Mo3W (space group Pm-3n)
functional: GGA-PBEsol
volume: 16 Å³/atom

YLiSe2 (space group P3m1)
functional: GGA-PBEsol
conduction-band effective mass: 0.73 m_0